DFT results

α-Al2O3, aluminum-site molybdenum by r²SCAN with HSE06 band edges (remark: less sure for a partly filled d or f shell; an unsure finite-size correction; the host's gap may be too narrow) → (3+/2+) level relative to the valence band maximum 1.75 eV, (3+/2+) level's depth below the conduction band minimum 6.36 eV
freestanding monolayer h-BN with Re substituted at the B site by r²SCAN+rVV10 (remark: such values missed their lab check) → (+/0) level relative to the valence band maximum 1.41 eV, CTL (+1/0) w.r.t. vacuum -4.63 eV, (0/-) level relative to the valence band maximum 4.57 eV, CTL (0/-1) w.r.t. vacuum -1.47 eV
α-GaN, gallium-site manganese, μ_tot(q = +2) = 2 μB, μ_tot(q = +1) = 3 μB by r2SCAN (remark: this method missed its lab check) → (2+/+) level relative to the valence band maximum 0.39 eV, (2+/+) level's depth below the conduction band minimum 1.98 eV
C-type O3Y2, yttrium-site iridium, Wyckoff 8a site, 6-fold coordinated by O, mean neighbour distance 2.28 Å by r²SCAN with HSE06 band edges (remark: spin-orbit coupling matters here, and is left out; less sure for a partly filled d or f shell; a charge may not be stable; the host's gap may be too narrow) → (0/-) level relative to the valence band maximum 4.50 eV, (0/-) level's depth below the conduction band minimum 1.16 eV, (-/2-) level relative to the valence band maximum 4.58 eV, (-/2-) level's depth below the conduction band minimum 1.07 eV
baddeleyite-type HfO2, hafnium-site ruthenium, μ_tot(q = +1) = 3 μB, μ_tot(q = 0) = 2 μB by DD-r²SCAN → (+/0) level relative to the valence band maximum 2.21 eV, (+/0) level's depth below the conduction band minimum 4.37 eV
Te-I, phosphorus at a substitutional site by DD-RSH-CAM + a hydrogenic model with r²SCAN's band mass (remark: an unsure finite-size correction; spin-orbit coupling matters here, and is left out; this method missed its lab check) → (0/-) level relative to the valence band maximum 0.00 eV, (0/-) level's depth below the conduction band minimum 0.44 eV
Cl adatom on freestanding monolayer 1T-SnSe2 by r²SCAN+rVV10+SOC (remark: one charge is never the lowest in HSE06 (negative U); such values missed their lab check) → (+/0) level relative to the valence band maximum 0.62 eV, (+/0) level's depth below the conduction band minimum 0.45 eV, CTL (+1/0) w.r.t. vacuum -5.67 eV, (0/-) level relative to the valence band maximum 0.90 eV, (0/-) level's depth below the conduction band minimum 0.18 eV, CTL (0/-1) w.r.t. vacuum -5.40 eV
amorphous gallium zinc oxide (Ga:Zn = 1:5 in atomic ratio) with interstitial oxygen, site relaxing to a peroxide at q = 0, first O: d(O–Zn) = 1.93, 1.95 Å, second O: d(O–Zn) = 1.95 Å, d(O–Ga) = 1.98 Å by r2SCAN (remark: a learned potential made the glass; not checked against measurements, and a related check on crystals missed; one site in one model) → (0/2-) level relative to the valence band maximum 0.51 eV
alpha-N4Si3, silicon-site gold, Wyckoff 6c, CN = 4 (N), d_avg = 1.74 Å by G₀W₀@r²SCAN + r²SCAN relaxation energies (remark: spin-orbit coupling matters here, and is left out; less sure for a partly filled d or f shell; an unsure finite-size correction; the host's gap may be too narrow; not converged with the cell's size; not checked against measurements) → (2-/3-) level relative to the valence band maximum 3.78 eV
anatase O2Ti (space group I4_1/amd, tetragonal), magnesium interstitial by r²SCAN with HSE06 band edges + a hydrogenic model with r²SCAN's band mass (remark: a lower state may be missing; the host's gap is unsure) → (2+/+) level relative to the valence band maximum 3.62 eV, (2+/+) level's depth below the conduction band minimum 0.02 eV, (+/0) level relative to the valence band maximum 3.63 eV, (+/0) level's depth below the conduction band minimum 0.00 eV
Si2ON2 (space group Cmc21), Ca on Si's site by DD-RSH-CAM (remark: the host's gap may be too wide) → (-/2-) level relative to the valence band maximum 3.41 eV, (-/2-) level's depth below the conduction band minimum 4.70 eV
α-Ga2O3 (space group R-3c), F on O's site by DD-RSH-CAM + a hydrogenic model with r²SCAN's band mass (remark: the host's gap may be too wide; this method missed its lab check) → (+/0) level relative to the valence band maximum 5.89 eV, (+/0) level's depth below the conduction band minimum 0.02 eV
intralayer N interstitial in free-standing monolayer 2H-MoTe2 by r²SCAN+rVV10 (remark: the same atoms are lower as another defect; such values missed their lab check) → (+/0) level relative to the valence band maximum 0.12 eV, (+/0) level's depth below the conduction band minimum 1.06 eV, CTL (+1/0) w.r.t. vacuum -4.96 eV, (0/-) level relative to the valence band maximum 1.43 eV, (0/-) level's depth below the conduction band minimum -0.25 eV, CTL (0/-1) w.r.t. vacuum -3.65 eV
zinc-blende InSb (space group F-43m), F on Sb's site by DD-RSH-CAM (remark: an unsure finite-size correction; a charge may not be stable; spin-orbit coupling matters here, and is left out; this method missed its lab check) → (2+/0) level relative to the valence band maximum 0.11 eV, (2+/0) level's depth below the conduction band minimum 0.32 eV
zincblende AlP (space group F-43m, cubic), boron interstitial by G₀W₀@r²SCAN + r²SCAN relaxation energies (remark: a lower state may be missing; not converged with the cell's size; not checked against measurements) → (+/0) level relative to the valence band maximum 1.95 eV
N_O in amorphous In-Ga oxide (In:Ga = 1:2), oxygen position formerly bound to one gallium (1.82 Å) and two indium atoms (2.10, 2.21 Å) by HSE06 (remark: a learned potential made the glass; not checked against measurements, and a related check on crystals missed; one site in one model) → (+/-) level relative to the valence band maximum 1.60 eV
wurtzite AlN (space group P63mc), Os on Al's site, in its lowest form at each charge by r2SCAN (remark: not checked against measurements) → (0/-) level relative to the valence band maximum 3.35 eV, pressure derivative of the (0/-1) level position above the valence-band maximum 10 meV/GPa, pressure dependence of the (0/-1) level depth below EC, d(EC − ET)/dP 32 meV/GPa
3C-CSi (space group F-43m, cubic), silicon–carbon divacancy, lowest-energy structure taken separately for each charge by r2SCAN (remark: not checked against measurements) → (+/0) level relative to the valence band maximum 0.73 eV, pressure derivative of the (+1/0) level position above the valence-band maximum -10 meV/GPa, pressure dependence of the (+1/0) level depth below EC, d(EC − ET)/dP 7 meV/GPa
diamond cubic Si, manganese interstitial, lowest-energy structure taken separately for each charge by HSE06 → (2+/+) level relative to the valence band maximum 0.39 eV, pressure derivative of the (+2/+1) level position above the valence-band maximum -23 meV/GPa, pressure dependence of the (+2/+1) level depth below EC, d(EC − ET)/dP 5 meV/GPa [measured: Si (Fd-3m): defect level above the valence band = 0.25 eV (for Mn, double donor, +/++, interstitial)]
rhombohedral AlF3, aluminum-site ruthenium by r²SCAN with HSE06 band edges (remark: less sure for a partly filled d or f shell; the host's gap may be too narrow) → (+/0) level relative to the valence band maximum 3.97 eV, (+/0) level's depth below the conduction band minimum 6.55 eV, (0/-) level relative to the valence band maximum 6.86 eV, (0/-) level's depth below the conduction band minimum 3.66 eV
ZrO2 (space group P42/nmc), N on O's site by G₀W₀@r²SCAN + r²SCAN relaxation energies (remark: an unsure finite-size correction; the host's gap may be too narrow; not converged with the cell's size; not checked against measurements) → (5+/4+) level relative to the valence band maximum 1.31 eV
Ta3N5 (space group Cmcm), interstitial Cr by r²SCAN with HSE06 band edges (remark: a lower state may be missing; less sure for a partly filled d or f shell; an unsure finite-size correction) → (6+/4+) level relative to the valence band maximum 0.36 eV, (6+/4+) level's depth below the conduction band minimum 1.91 eV
P on S's site in free-standing monolayer 1T-SnS2 by dielectric-dependent range-separated hybrid r²SCAN (remark: one charge is never the lowest in HSE06 (negative U); such values missed their lab check) → (+/0) level relative to the valence band maximum 1.69 eV, (+/0) level's depth below the conduction band minimum 1.89 eV, CTL (+1/0) w.r.t. vacuum -6.33 eV, (0/-) level relative to the valence band maximum 1.89 eV, (0/-) level's depth below the conduction band minimum 1.69 eV, CTL (0/-1) w.r.t. vacuum -6.13 eV
an extra Sr atom in hydrogenated amorphous silicon carbonitride (SiCN:H) with 39% H, mean over cells' lowest sites by r2SCAN (remark: not checked against measurements; the glass is a bond-switching model; a charge between them is left out, as it didn't stay on the guest) → (2+/0) level relative to the valence band maximum 1.51 eV
rhombohedral YOF (space group R-3m), interstitial Si by G₀W₀@r²SCAN + r²SCAN relaxation energies (remark: a lower state may be missing; the guest may have taken a host atom's site; an unsure finite-size correction; the host's gap may be too narrow; not converged with the cell's size; not checked against measurements) → (4+/2+) level relative to the valence band maximum 4.07 eV
O4SiZr (space group I4_1/amd, tetragonal), argon interstitial by r²SCAN with HSE06 band edges (remark: the carriers may be the host's own; a lower state may be missing; the guest may have taken a host atom's site; the host's gap may be too narrow; the carriers probably lie mostly on the host's atoms) → (2+/0) level relative to the valence band maximum 1.62 eV, (2+/0) level's depth below the conduction band minimum 4.83 eV
2H-WSe2 (space group P63/mmc), interstitial Co by HSE06 (remark: a lower state may be missing; less sure for a partly filled d or f shell; this method missed its lab check) → (+/0) level relative to the valence band maximum 1.20 eV, (+/0) level's depth below the conduction band minimum 0.31 eV
wurtzite ZnO (space group P63mc), Pd on Zn's site, net spin 2 μB at charge +2 and 3 μB at charge +1 by r2SCAN (remark: one charge would lose its carrier to a band; this method missed its lab check) → (2+/+) level relative to the valence band maximum -0.52 eV, (2+/+) level's depth below the conduction band minimum 1.78 eV
monoclinic As2Se3 (space group P2_1/c, monoclinic), chlorine interstitial by G₀W₀@r²SCAN + r²SCAN+rVV10 relaxation energies (remark: a lower state may be missing; not converged with the cell's size; not checked against measurements) → (+/-) level relative to the valence band maximum 0.82 eV
YAG (Y3Al5O12) (space group Ia-3d), interstitial Cl by HSE06 (remark: a lower state may be missing; the host's gap may be too narrow; the guest may have taken a host atom's site; this method missed its lab check) → (3+/2+) level relative to the valence band maximum 0.94 eV, (3+/2+) level's depth below the conduction band minimum 5.35 eV, (2+/+) level relative to the valence band maximum 1.48 eV, (2+/+) level's depth below the conduction band minimum 4.81 eV, (+/-) level relative to the valence band maximum 2.87 eV, (+/-) level's depth below the conduction band minimum 3.42 eV
Y adatom defect in free-standing monolayer MoSe2 (2H phase) by dielectric-dependent range-separated hybrid r²SCAN (remark: the defect holds the carrier little better than the perfect sheet does; the same atoms are lower as another defect; such values missed their lab check) → (0/-) level relative to the valence band maximum 2.44 eV, (0/-) level's depth below the conduction band minimum -0.01 eV, CTL (0/-1) w.r.t. vacuum -3.54 eV
hexagonal La2O3, lanthanum-site titanium by G₀W₀@r²SCAN + r²SCAN relaxation energies (remark: less sure for a partly filled d or f shell; r2SCAN misplaces the host's 4f levels; a charge may not be stable; the host's gap may be too narrow; not converged with the cell's size; not checked against measurements) → (0/-) level relative to the valence band maximum 4.71 eV, (-/2-) level relative to the valence band maximum 5.21 eV